First-principles data

When As3La6P2Sb [C2/m] is calculated with r2SCAN+rVV10, the solar absorptance of an opaque sample is 65 %, the daylight transmittance of a 10 nm film is 47 %, the hyperbolic window width is 0.00 eV and the average imaginary part of the interband relative permittivity (800–2500 nm) is 9.7. We ran r²SCAN on Ba2CuGe3 [Fmmm] and found that its solar absorptance of an opaque sample is 57 %, its daylight transmittance of a 10 nm film is 33 %, its hyperbolic window width is 0.00 eV and its average imaginary part of the interband relative permittivity (800–2500 nm) is 18. We ran r2SCAN+U+rVV10 on CuMn3O8 [R-3m] and found that its solar absorptance of an opaque sample is 73 %, its daylight transmittance of a 10 nm film is 66 %, its hyperbolic window width is 0.09 eV and its average imaginary part of the interband relative permittivity (800–2500 nm) is 4.0. We ran r²SCAN on AlAsCa [Cmcm] and found that its solar absorptance of an opaque sample is 65 %, its daylight transmittance of a 10 nm film is 41 %, its hyperbolic window width is 0.00 eV and its average imaginary part of the interband relative permittivity (800–2500 nm) is 2.3. We ran r²SCAN on CrIrMnTi [F-43m] and found that its solar absorptance of an opaque sample is 43 %, its daylight transmittance of a 10 nm film is 13 % and its average imaginary part of the interband relative permittivity (800–2500 nm) is 31. When CaSn2Te4 [Cmcm] is calculated with r2SCAN+rVV10, the solar absorptance of an opaque sample is 50 %, the daylight transmittance of a 10 nm film is 25 %, the hyperbolic window width is 0.00 eV and the average imaginary part of the interband relative permittivity (800–2500 nm) is 27. When PRh5Ti2 [Pbam] is calculated with r²SCAN, the solar absorptance of an opaque sample is 43 %, the daylight transmittance of a 10 nm film is 14 %, the hyperbolic window width is 0.00 eV and the average imaginary part of the interband relative permittivity (800–2500 nm) is 40. When P2ScTa [R3m] is calculated with r²SCAN, the solar absorptance of an opaque sample is 50 %, the daylight transmittance of a 10 nm film is 25 %, the hyperbolic window width is 0.00 eV and the average imaginary part of the interband relative permittivity (800–2500 nm) is 19. We ran r²SCAN on Au2P4Sr3Zn2 [P-3m1] and found that its solar absorptance of an opaque sample is 66 %, its daylight transmittance of a 10 nm film is 36 %, its hyperbolic window width is 0.00 eV and its average imaginary part of the interband relative permittivity (800–2500 nm) is 4.6. We ran r2SCAN+rVV10 on Cs2SeTe2Tl2 [C2/m] and found that its solar absorptance of an opaque sample is 65 %, its daylight transmittance of a 10 nm film is 68 %, its hyperbolic window width is 0.70 eV and its average imaginary part of the interband relative permittivity (800–2500 nm) is 11. We ran r2SCAN+rVV10 on Ag2BaSe4Te [I222] and found that its solar absorptance of an opaque sample is 62 %, its daylight transmittance of a 10 nm film is 46 %, its hyperbolic window width is 0.00 eV and its average imaginary part of the interband relative permittivity (800–2500 nm) is 6.9. We ran r2SCAN+rVV10 on AuClTe2 [Cmcm] and found that its solar absorptance of an opaque sample is 54 %, its daylight transmittance of a 10 nm film is 27 %, its hyperbolic window width is 0.00 eV and its average imaginary part of the interband relative permittivity (800–2500 nm) is 14. When CuGa5Mo2 [P-4m2] is calculated with r²SCAN, the solar absorptance of an opaque sample is 52 %, the daylight transmittance of a 10 nm film is 20 %, the hyperbolic window width is 0.00 eV and the average imaginary part of the interband relative permittivity (800–2500 nm) is 12. We ran r²SCAN on AuGeP3Si [Cm] and found that its solar absorptance of an opaque sample is 59 %, its daylight transmittance of a 10 nm film is 27 %, its hyperbolic window width is 0.07 eV and its average imaginary part of the interband relative permittivity (800–2500 nm) is 3.3. When Ca5Sb3 [P63/mcm] is calculated with r2SCAN+rVV10, the solar absorptance of an opaque sample is 64 %, the daylight transmittance of a 10 nm film is 35 %, the hyperbolic window width is 0.00 eV and the average imaginary part of the interband relative permittivity (800–2500 nm) is 2.8. When BaCaSn [P-62m] is calculated with r²SCAN, the solar absorptance of an opaque sample is 55 %, the daylight transmittance of a 10 nm film is 30 %, the hyperbolic window width is 0.00 eV and the average imaginary part of the interband relative permittivity (800–2500 nm) is 7.9. We ran r²SCAN on Ag6RaSe4 [I4/mmm] and found that its solar absorptance of an opaque sample is 71 %, its daylight transmittance of a 10 nm film is 50 %, its hyperbolic window width is 0.00 eV and its average imaginary part of the interband relative permittivity (800–2500 nm) is 3.9. When CuLaSn [F-43m] is calculated with r²SCAN, the solar absorptance of an opaque sample is 52 %, the daylight transmittance of a 10 nm film is 29 % and the average imaginary part of the interband relative permittivity (800–2500 nm) is 21. When CoHfSnTc [F-43m] is calculated with r²SCAN, the solar absorptance of an opaque sample is 47 %, the daylight transmittance of a 10 nm film is 22 % and the average imaginary part of the interband relative permittivity (800–2500 nm) is 23. When GeIn4PoSb2 [I-42m] is calculated with r2SCAN+rVV10, the solar absorptance of an opaque sample is 59 %, the daylight transmittance of a 10 nm film is 33 %, the hyperbolic window width is 0.00 eV and the average imaginary part of the interband relative permittivity (800–2500 nm) is 4.7. When As2BiNa3Sr2Yb [Amm2] is calculated with r2SCAN+rVV10, the solar absorptance of an opaque sample is 69 %, the daylight transmittance of a 10 nm film is 51 %, the hyperbolic window width is 0.00 eV and the average imaginary part of the interband relative permittivity (800–2500 nm) is 1.9. When CaN4Y2Zr [P2/m] is calculated with r²SCAN, the solar absorptance of an opaque sample is 70 %, the daylight transmittance of a 10 nm film is 56 %, the hyperbolic window width is 0.00 eV and the average imaginary part of the interband relative permittivity (800–2500 nm) is 3.1. We ran r²SCAN on ScAgGe [P-62m] and found that its solar absorptance of an opaque sample is 49 %, its daylight transmittance of a 10 nm film is 21 %, its hyperbolic window width is 0.00 eV and its average imaginary part of the interband relative permittivity (800–2500 nm) is 23. We ran r2SCAN+rVV10 on AsBi2La4P [P2/m] and found that its solar absorptance of an opaque sample is 63 %, its daylight transmittance of a 10 nm film is 45 %, its hyperbolic window width is 0.00 eV and its average imaginary part of the interband relative permittivity (800–2500 nm) is 11.